Simulation summary

We ran harmonic transition-state theory on r²SCAN+rVV10//rev-vdW-DF2 on decomposition of adsorbed RhH(CO)₄ to adsorbed RhH(CO)₃ and adsorbed CO on the Rh(111) surface (remark: the same calculation in rev-vdW-DF2 missed its lab check on barriers; a bond is so stretched that an adsorbate may be little more than its pieces; the barrier may be far too high, as the path may not begin at the reactant's lowest pose; it probably has a faster way to split; the slab's lower magnetic state isn't used) and found that its lg(k_fwd/s⁻¹) at 200 °C is 9.3, its lg(k_fwd/s⁻¹) at 300 °C is 9.9 and its lg(k_fwd/s⁻¹) at 400 °C is 10.2.

We ran harmonic transition-state theory on RPBE//rev-vdW-DF2 on decomposition of adsorbed SiHOH to adsorbed OH and adsorbed SiH on the Mo(111) surface and found that its lg(k_fwd/s⁻¹) at 200 °C is 10.3, its lg(k_fwd/s⁻¹) at 300 °C is 10.8, its lg(k_fwd/s⁻¹) at 400 °C is 11.2 and its log10 of the backward rate constant in site⁻¹ s⁻¹ at 300 °C and unit coverages is 7.8.

When the reaction Ru(CH3C(O)CHC(CH2)O)(acac)2* → Ru(acac)2* + CH3C(O)CHC(CH2)O* on Ru(10-15) (acac: acetylacetonate) is calculated with harmonic transition-state theory on optB88-vdW//rev-vdW-DF2 (remark: the same calculation in rev-vdW-DF2 missed its lab check on barriers), the lg(k_fwd/s⁻¹) at 200 °C is 7.2, the lg(k_fwd/s⁻¹) at 300 °C is 8.4, the lg(k_fwd/s⁻¹) at 400 °C is 9.3 and the log10 of the backward rate constant in site⁻¹ s⁻¹ at 300 °C and unit coverages is -1.3.

We ran harmonic transition-state theory on rev-vdW-DF2 on the reaction CHCHCHCHC* + O* → CCHCHCHC* + OH* on Ir(211) (remark: this method missed its lab check on barriers; the barrier may be far too high, as the path may not begin at the reactant's lowest pose) and found that its log₁₀(k_1/s⁻¹), forward step, per site with θ = 1 for each adsorbed reactant, T = 200 °C is -0.2, its log₁₀(k_1/s⁻¹), forward step, per site with θ = 1 for each adsorbed reactant, T = 300 °C is 2.2, its log₁₀(k_1/s⁻¹), forward step, per site with θ = 1 for each adsorbed reactant, T = 400 °C is 3.9 and its log10 of the backward rate constant in site⁻¹ s⁻¹ at 300 °C and unit coverages is 1.8.